Calculated properties

r2SCAN predicts that a (11-20)-oriented PtAu₃ surface (R-3m) (5.7 Å thick layer) has a mean distance to the nearest neighbour of 2.718 Å, a distance between the film's outermost nuclei of 4.111 Å and a shortest distance between two atoms of 2.671 Å.
PBEsol gives a Zn_{Sn} center in hexagonal Mn₃Sn (P6₃/mmc) (substitution level 1/6) a substitution energy of 0.72 eV.
HISS predicts that a sheet of GaTe (R-3m) (1 layer) (remark: doubtful: this k-mesh is coarse for a metal) has an ionization potential of 5.96 eV. Experimentally, GaTe (C2/m) has an ionisation energy of 4.95 eV.
r2SCAN+rVV10 gives Ti4Ni3Ag5Al4 (P-43m) an energy of formation of -0.23 eV per atom.
r2SCAN+D3(BJ)-ATM gives Pt₂AuGa₂ (P4/mbm) a density of states within about 0.2 eV of the Fermi level of 0.230 states/eV per atom.
r2SCAN+D3(BJ)+SOC predicts that Zr4NbN4 (I4/m) (remark: doubtful: it includes the strain energy of another functional's geometry) has an energy of formation of -1.75 eV per atom.
PET-MAD-S 1.6 (machine-learned potential) gives a (11-20)-oriented Ca₃La₂ surface (R-3m) (5.6 Å thick layer) a surface energy of 0.67 J/m².
PBEsol gives the (110) surface of Cd2SeTe (I-42d) (8.9 Å film) an ionization potential of 5.50 eV.
PBEsol gives a 2D slab of HfZr₂S₆ an electron affinity of 5.30 eV.
r2SCAN+D3(BJ) gives Zr₄Ni₃PdBi₄ (Fmm2) (remark: doubtful: the cell and its end members may not have kept one structure) an energy of mixing from ZrNiBi and ZrPdBi in the Pmma structure of 13.70 meV/atom.
MACE-MPA-0 (machine-learned potential) predicts that an Oᵢ⁰ center in cubic KTaO₃ (40-atom supercell, referenced to the pure elements) has a defect formation energy of 1.90 eV.
r2SCAN gives FePt2Ga (I4/mmm) a density of states within about 0.4 eV of the Fermi level of 0.447 states/eV per atom, a spin polarisation near the Fermi level of -53.61 % and a largest spin moment on one atom of 3.180 μB.
vdW-DF3-opt2 gives a Biᵢ⁰ center in Y₄Sb₃Bi (Pm-3m) (32-atom host supercell) a computed gap between filled and empty levels of 0.000 eV.
LDA gives LaRh₂Pt₃ (Cmmm) a density of states within about 0.4 eV of the Fermi level of 0.826 states/eV per atom.
r2SCAN+D3(BJ) predicts that the (010) surface of GaO (Immm) (4.0 Å film) has a surface energy of 0.63 J/m².
LDA predicts that Ir₂ZnAl (P4/mmm) has a volume of 13.0 Å³ per atom.
HSE06 gives CaB₁₂Sn (Fm-3m) a computed widest gap near the Fermi level of 0.918 eV and a computed gap between filled and empty levels of 0.918 eV.
BEEF-vdW predicts that a Rh_{Ge}⁰ center (5-fold site) in La₂Rh₄ZnGe₃ (P-4m2) (30-atom host supercell) has a density of states within about 0.4 eV of the Fermi level of 0.615 states/eV per atom.
SOGGA gives the (100) surface of WFe2Ni (I-4m2) (7.2 Å film) a density of states within about 0.2 eV of the Fermi level of 1.121 states/eV per atom, a spin polarisation near the Fermi level of -33.17 % and a largest spin moment on one atom of 2.702 μB.
rev-vdW-DF2 gives a 2D slab of AsSeCl (P3m1) (1-layer slab) an energy of formation of -0.38 eV per atom.
r2SCAN+rVV10 predicts that W substituting for Cr in CrGa4 (R-3m) (1 in 5) has a substitution energy of 0.32 eV.
LDA predicts that an As_{Si} center (next to 1 Fe, 7 Hf and 1 Si) in Hf₂FeSi₂ (C2/m) (substitution level 1/12) has a density of states within about 0.4 eV of the Fermi level of 0.575 states/eV per atom.
r2SCAN+SOC predicts that Ta2Si (I4/mcm) has a density of states within about 0.4 eV of the Fermi level of 0.484 states/eV per atom.
HSE12 predicts that S substituting for Te (4-fold site) in Sc3Te4 (Pbam) (1 in 16) has a density of states within about 0.4 eV of the Fermi level of 0.235 states/eV per atom.
r2SCAN gives a V_{Ir}⁰ center (4-fold site) in Y₂Ir₃PtSi₄ (P-4m2) (30-atom host supercell) a mean outward shift of the defect site's first shell of neighbours of -0.008 Å and a largest shift of a host atom of 0.070 Å.
EAM (force field) predicts that Co₂₁NiPt₂ (Immm) has a shear modulus (Hill average) of 58.19 GPa, a Young's modulus (Hill average) of 157.5 GPa, a highest zone-centre vibration of the computed cell of 307.4 cm⁻¹, an energy of mixing from Co7Pt and Co7Ni in the Fm-3m structure of -1.979 meV/atom, a Poisson's ratio (Hill average) of 0.353 and a longitudinal speed of sound in a polycrystal of 4.996 km/s.
r2SCAN predicts that Sc8TeSe7 (C2/m) has an energy of formation of -1.75 eV per atom.
HSE06 gives ZrWCoSi₂ (I-4m2) a density of states within about 0.4 eV of the Fermi level of 0.370 states/eV per atom, a spin polarisation near the Fermi level of 1.99 % and a largest spin moment on one atom of 1.902 μB.
rVV10 predicts that CaSb2F12 (C2) has a volume of 14.7 Å³ per atom.
r2SCAN gives Sc8Ni6InSn (P2/m) a density of states within about 0.4 eV of the Fermi level of 0.641 states/eV per atom.
r2SCAN predicts that In4Cu4BiSb3 (P-43m) has a density of 7.900 g/cm³, a mean distance to the nearest neighbour of 2.779 Å, a lattice constant a of 6.469 Å, a mean distance from Sb to its 4 nearest neighbours of 2.779 Å and a mean distance from Bi to its 4 nearest neighbours of 2.869 Å.
SG4 predicts that a (10-10)-oriented CaMgAl surface (P-62m) (20.3 Å thick layer) has a computed band gap of 0.00 eV.